DFT results

Calculations on an atomically thin sheet of ZnSnSe2 (R3m, rhombohedral) (1 layer thick) with PBE+D3 (remark: doubtful) yield a valence band maximum below the vacuum level of 6.24 eV. Experiment gives bulk NaSbO3 (ilmenite, R-3) a band gap of 3.6 eV. With DFT (PBE), we obtain for the (10-11) facet of brizziite (sodium antimonate) (9.0 Å thick) a calculated lowest direct band-gap energy E_dir of 1.851 eV.